According to r2SCAN with HSE06 band edges, S on Hg's site in Ag2HgSiS4 (Pmn21) (in the growth that favours it most) (remark: further charges may be stable) has a formation energy with Fermi level in mid gap of 1.33 eV.

At the HSE06 hybrid DFT level, the (001) surface of Zn3(BO3)2 (P-1) (ending in O over ZnB, from the bulk band edges) shows an ionization potential of 8.17 eV.